H_i in a-InGaZnO4, avg. over sites
functional: HSE06 (relaxed in HSE06)
remark: a learned potential made the glass; not checked against measurements
lowest single-hop barrier for proton transfer to another O, charge +1: 0.69 eV

Ir growth on Ir(211) by thermal ALD, half-cycle A: Ir(CH2CHCH2)3, half-cycle B: H2, doses: 10 Pa for 2 s then 100 Pa for 10 s, with 5 s purges
functional: a mean-field microkinetic model on optB88-vdW//rev-vdW-DF2 (worse than guessing on published processes)
remark: this model missed its lab check; every site acts as a step edge in the model; the precursor already loosens a ligand as it lands; the model has no sink for the precursor's carbon, so any that stays limits growth; the window has gaps; near this end, growth that counts as self-limited may still rise with the dose
ALD window lower temperature limit, 50–400 °C scan: 100 °C

monoclinic HfO2 in P21/c, Rh on Hf's site, net spin 1 μB at charge -2 and 0 μB at charge -3, in a metastable form at charge -2
functional: HISS + one-dimensional multiphonon theory with HSE06 coupling
remark: depends on where the coupling is taken; such values missed their lab check badly, and real capture can be far faster
electron capture cross section by direct multiphonon emission at 300 K for the defect in charge state -2: 6.1e-23 cm²

amorphous SiO2 surface with an OH density of 4.1 nm⁻², reaction O-H* + RuO4 → O-RuO3(OH)*, 1.45 nm² surface unit cell, gas-phase pressure of 10 Pa
functional: transition-state theory on optB88-vdW//r²SCAN+rVV10
remark: r2SCAN+rVV10 missed its lab check on sticking probabilities; one patch of a glass that a learned potential made; the product can fall back, so it assumes a further step that takes 1 s; the slab has a lower form
log10 of the net rate per site in s⁻¹ at 150 °C, for this reaction in the absence of competing ones: -17.9
log10 of the net rate per site in s⁻¹ at 250 °C, for this reaction in the absence of competing ones: -16.8
log10 of the net rate per site in s⁻¹ at 350 °C, for this reaction in the absence of competing ones: -16.0
log10 of the net rate per site in s⁻¹ at 450 °C, for this reaction in the absence of competing ones: -15.5

H2O adsorbed on Si(100)-(2×1), with one Br on each dimer atom, coverage 0.85 per nm², intact
functional: RPA@PBEsol//r²SCAN+rVV10
remark: not checked against measurements
adsorption energy (negative if bound): -0.12 eV

TiN(100) (clean surface), reaction [C4H9S]* + Ru(C6H6)(chd) → [C4H9S]Ru(C6H6)* + chd (Ru(C6H6)(chd) = (benzene)(1,3-cyclohexadiene)ruthenium) at a full inhibitor layer of butanethiol (bound by BuSH → C4H9S* + ½ H2; 5.6 per nm²), 1.78 nm² surface unit cell, gas-phase pressure of 10 Pa
functional: transition-state theory on r²SCAN+rVV10
remark: not checked against measurements; from a constrained structure, not a true saddle; its electronic state is in doubt; the reference layer relaxed to a lower form; with estimated vibrations
Arrhenius activation energy for reaction from the adsorbed state (250 °C): 5.61 eV
log10 of the frequency factor for reaction of the adsorbed molecule in s⁻¹ at 250 °C: 13.0
common logarithm of the forward reaction rate coefficient (per second, from the adsorbed state) at 250 °C: -41.0
log10 of the reaction probability at 250 °C: -55.5

acetic acid adsorbed on hydroxylated monoclinic ZrO2(-111), with 4.5 bridging OH per nm², coverage 0.75 per nm², intact
functional: RPA+rSE@PBEsol//r²SCAN+rVV10
remark: not checked against measurements; at best metastable, as a reacted form is lower in r2SCAN+rVV10; a bond of the surface opens
adsorption energy (negative if bound): -1.37 eV

SiH3 on Ru(0001) with 11.8 preadsorbed O atoms per nm², slab area 1.02 × 10⁻¹⁴ cm² per cell
functional: rev-vdW-DF2
remark: this method missed its lab check on clean surfaces
formation energy (reference species: SiH4(g), H2(g)): -0.83 eV
E_ads − E_ads(clean surface), positive if weaker: 1.77 eV